DFT results

r2SCAN run on PtRuSc2 (#123) finished: V_zz(Sc) = 1.08 ×10²¹ V/m², asymmetry parameter of the electric field gradient at Sc = 0.54, magnitude of the Sc quadrupole coupling constant = 5.75 MHz, highest ν_NQR(Sc) = 1.19 MHz, V_zz(Ru) = -3.91 ×10²¹ V/m², asymmetry parameter of the electric field gradient at Ru = 0.00
r2SCAN+rVV10 run on Ag(C6H4N2)2(NO3) (#5) finished: V_zz(Ag) = -17.8 ×10²¹ V/m², asymmetry parameter of the electric field gradient at Ag = 0.58